First-principles data

reaction Co(acac)2* → Co(acac)* + acac* on Si-terminated CoSi2(111), acac: acetylacetonate by harmonic transition-state theory on optB88-vdW//rev-vdW-DF2 (remark: the same calculation in rev-vdW-DF2 missed its lab check on barriers; DFT didn't follow the whole path) → log₁₀ of the forward rate constant k<sub>f</sub> (s⁻¹) at 200 °C 7.5, log₁₀ of the forward rate constant k<sub>f</sub> (s⁻¹) at 300 °C 8.7, log₁₀ of the forward rate constant k<sub>f</sub> (s⁻¹) at 400 °C 9.5, base-10 logarithm of the per-site reverse rate constant in s⁻¹ at 300 °C and unit coverages -0.5, log10 of the probability of reaction per surface impingement from the gas at 300 °C 0.0
gaseous TeBr2⁺, doublet, cation of: tellurium dibromide by ωB97X-D3(BJ) → harmonic vibrational frequency of mode 1 of 3 (ascending order) 98 cm-1, harmonic vibrational frequency of mode 2 of 3 (ascending order) 315 cm-1, harmonic vibrational frequency of mode 3 of 3 (ascending order) 317 cm-1
gaseous SnMe(NMe2)2, name: bis(dimethylamido)(methyl)tin by ωB97M-V//ωB97X-D3(BJ) (remark: not checked against measurements) → AIE 6.06 eV, vertical electron affinity 1.29 eV, electron affinity E(optimized neutral) − E(optimized anion) 2.00 eV, E(neutral) − E(anion) at the anion's equilibrium geometry 2.58 eV
Al(N(CH3)2)2Cp adsorbed on Al/Ir-terminated IrAl(110) by optB88-vdW//rev-vdW-DF2 (remark: the same calculation in rev-vdW-DF2 missed its lab check on binding energies) → free energy of adsorption with harmonic vibrational contributions at 200 °C and 10 Pa -1.67 eV, free energy of adsorption with harmonic vibrational contributions at 300 °C and 10 Pa -1.31 eV, free energy of adsorption with harmonic vibrational contributions at 400 °C and 10 Pa -0.96 eV
amorphous In-Zn-O with In:Zn = 2:1, In atom (bonded to 6 O; 2.82 Å from the defect) at an O vacancy holding two H (charge +2; as one H on metal and a hydroxyl; the missing O was bonded to 4 In; nearest metals In at 2.1 Å, In at 2.2 Å, In at 2.7 Å, In at 3.1 Å and In at 3.5 Å) by HSE06 on r²SCAN geometries (remark: such values missed their lab check, which had only other elements; a learned potential made the glass) → QCC C_Q for In-115 -160 MHz
oxygen vacancy with 2 incorporated hydrogen atoms near the interface of amorphous HfO<sub>2</sub> on amorphous In<sub>2</sub>O<sub>3</sub>, 6.5 Å into the amorphous In2O3 from interface 1 by hybrid DFT (HSE06) (remark: one site in one model) → total spin magnetic moment (q = +2) 0.00 μB
isolated neutral He–Ni atom pair, lowest electronic state found, spin-unrestricted by scalar-relativistic r²SCAN → net number of unpaired spins at a separation of 0.6 Å 0.00, net number of unpaired spins at a separation of 0.7 Å 0.00, net number of unpaired spins at a separation of 0.8 Å 0.00, net number of unpaired spins at a separation of 0.9 Å 0.00, net number of unpaired spins at a separation of 1 Å 0.00, net number of unpaired spins at a separation of 1.1 Å 0.00
Nb(CH3NCH2)(N(CH3)2)4 adsorbed on Si-terminated NbSi2(10-12) by r²SCAN+rVV10//rev-vdW-DF2 (remark: the same calculation in rev-vdW-DF2 missed its lab check) → formation energy referenced to solid Nb and gas-phase CH<sub>4</sub>, NH<sub>3</sub> and H<sub>2</sub> 8.52 eV